Calculated properties

crystal, symmetry, system, theory, result
monoclinic Ce3Co2Zn2, C2/m, P = 9 GPa, DFT (r2SCAN), distance from cerium to the furthest atom in its first coordination sphere 2.956 Å; volumetric strain -13.62 %
orthorhombic CeRu2CP, Cmcm, (001)-plane biaxial strain: +1.5%, DFT (r2SCAN), distance from cerium to the furthest atom in its first coordination sphere 2.679 Å; ε_⊥ (normal to the (001) plane) -1.226 %
CeNi, Cmcm, +0.5% uniaxial strain along [010], DFT (r2SCAN), distance from cerium to the furthest atom in its first coordination sphere 3.129 Å
CeSi, Pnma, +0.8% uniaxial strain along [010], DFT (PBEsol), distance from cerium to the furthest atom in its first coordination sphere 3.156 Å; avg. transverse strain ε_T -0.228 %
monoclinic CeAs5, P21/m, P = 4.5 GPa, DFT (PBEsol), distance from cerium to the furthest atom in its first coordination sphere 3.179 Å; volumetric strain -6.222 %
orthorhombic La3CeCu2O8, Amm2, P = 6 GPa, DFT (PBEsol), distance from cerium to the furthest atom in its first coordination sphere 2.240 Å; volumetric strain -3.640 %
K2CeAg2S4, C2/m, -4.5% uniaxial strain along [001], DFT (r2SCAN), distance from cerium to the furthest atom in its first coordination sphere 2.776 Å; avg. transverse strain ε_T 1.152 %
Ce2N2Cl5, Cmmm, at 1 GPa, DFT (r2SCAN), distance from cerium to the furthest atom in its first coordination sphere 2.019 Å; volumetric strain -3.489 %